First-principles data

1. tetragonal CsLiMn2As2 (space group P4/nmm, #129), element: Mn: r2SCAN+U (U by linear response) r2SCAN+U band gap (on-site term only, from r2SCAN linear response) 1.36 eV
2. CsVWCl7 (space group P42/mmc): r2SCAN+rVV10 atomic volume 24.8 Å³/atom
3. trigonal AlZr4RuI4 (space group P-3m1, #164): rev-vdW-DF2 theoretical density 6.09 g/cc, density of states at the Fermi level 0.532 per eV per atom
4. rhombohedral Rb6(As2O7)(ClO4)2 (space group R-3m, #166): DD-r2SCANH with spin-orbit coupling calculated E_gap 7.88 eV
5. orthorhombic Fr3FeCl5 (space group Cmcm, #63): r2SCAN+U+rVV10 enthalpy of formation -1.88 eV/atom
6. hexagonal CsNiMoCl6 (space group P-6m2, #187): r2SCAN+U+rVV10 calculated min. direct gap 3.35 eV
7. tetragonal K2BaO2 (space group I-42d, #122): HSE enthalpy of formation -1.57 eV/atom
8. Ti4MoAl4 (space group I4/mmm): r²SCAN theoretical density 4.57 g/cc, atomization energy per atom 4.63 eV/atom, density of states at the Fermi level 0.76 per eV per atom
9. hexagonal Ba3CdAl2Si3 (space group P-62m, #189): r²SCAN atomic volume 28.7 Å³/atom
10. orthorhombic CaCO3 (space group P2_12_12_1, #19): r²SCAN theoretical density 2.73 g/cc, decomposition energy (negative if stable) 9 meV per atom, atomization energy per atom 6.07 eV/atom [lab value: CaCO3 (R-3c): cohesive energy = 2849.3 kJ/mol (298 K, standard enthalpy of atomisation); CaCO3 (hexagonal): density = 2.71 g/cm³ (single crystal)]
11. orthorhombic InGaIr2S6 (space group Fdd2, #43): r²SCAN enthalpy of formation -0.60 eV/atom
12. orthorhombic AgCu2O4 (space group Pnnm, #58): GGA-PBE enthalpy of formation -0.31 eV/atom
13. tetragonal Li2Ni5Ga (space group I4/mmm, #139): GGA-PBE largest atomic magnetic moment 0.15 μ_B, saturation magnetisation μ_0M_s 0.07 T, magnitude of the spin polarisation of the Fermi-level density of states 5 %
14. Sr3CrSbO7 (space group I4mm): r2SCAN+U enthalpy of formation -2.67 eV/atom
15. monoclinic CaAlIrO5 (space group C2/c, #15): r²SCAN current spin polarization along the optimal direction 0.0 %, maximum altermagnetic spin splitting 0.00 eV, average altermagnetic spin splitting 0.000 eV, energy of the lowest non-altermagnetic order relative to the lowest altermagnetic order -5.7 meV per magnetic atom
16. hexagonal Tc3Os (space group P6_3/mmc, #194): r²SCAN atomic volume 14.1 Å³/atom